{"formula": "zinc phosphide (ZnP2)", "case": "(001) thin film, about 14 Å thick, with arsenic in place of the outermost phosphorus", "xc": "PBE0@PBE", "calculated Eg [eV]": 2.75}
{"formula": "Ge5Si2C", "sg": "P3m1, No. 156", "case": "(11-20) face, 9.4-Å-thick slab", "xc": "DFT-PBE", "calculated Eg [eV]": 0.17}
{"formula": "Ni2MnFe", "sg": "P4/mmm", "xc": "DFT-PBE", "calculated Eg [eV]": 0.00}
{"formula": "sodium magnesium arsenide (NaMgAs)", "sg": "P4/nmm, No. 129", "case": "(100) face, 10.9-Å-thick slab", "xc": "HSE06@PBE", "calculated Eg [eV]": 1.40}
{"formula": "Rb4HCl3", "sg": "P4/mmm, No. 123", "case": "(110) face, 6.5-Å-thick slab", "xc": "DFT-PBEsol", "calculated Eg [eV]": 3.03}
{"formula": "ordered Sn0.25Si0.75O2", "sg": "P2, No. 3", "xc": "HSE06@PBE", "calculated Eg [eV]": 5.84}
{"formula": "CoAl", "sg": "R-3m", "case": "(10-10) surface, 6.2 Å film", "experimental value": "bulk CoAl (Pm-3m): band gap 0 eV (metallic, no gap)", "xc": "DFT-r2SCAN", "calculated Eg [eV]": 0.00}
{"formula": "Bi4S3Se3", "sg": "C2/m", "case": "sheet, 1 layer", "xc": "PBE0@PBE", "calculated Eg [eV]": 2.18}
{"formula": "GeSi5", "sg": "P3m1, No. 156", "case": "(11-20) face, 3.9 Å thick hydrogen-passivated film", "xc": "PBE0@PBE", "calculated Eg [eV]": 3.51}
{"formula": "nickel zinc sulfide (NiZnS4)", "sg": "P21/c, No. 14", "case": "(010) face, 8.6-Å-thick slab", "xc": "DFT (LDA)", "calculated Eg [eV]": 0.00}
{"formula": "B27 FeB", "case": "(001) face, 8.0-Å-thick slab", "experimental value": "bulk FeB (Pnma): band gap 0 eV (a metal, no gap)", "xc": "BLYP", "calculated Eg [eV]": 0.00}
{"formula": "CrOBr", "case": "2D slab", "xc": "PBE+U", "calculated Eg [eV]": 1.38}
{"formula": "ordered Sn0.2Ge0.8Se0.4Te0.6", "sg": "Cm, No. 8", "xc": "HSE06@PBE", "calculated Eg [eV]": 0.23}
{"formula": "Mg3Ru2 intermetallic", "sg": "P4132, No. 213", "case": "(001) face, 5.2-Å-thick slab", "xc": "DFT-PBEsol", "calculated Eg [eV]": 0.00}
{"formula": "zinc hafnium oxide (ZnHfO3)", "sg": "R3c, No. 161", "xc": "PW91", "calculated Eg [eV]": 3.67}
{"formula": "ordered Mg0.5Cd0.5S", "sg": "P3m1, No. 156", "xc": "PBE0@PBE", "calculated Eg [eV]": 3.55}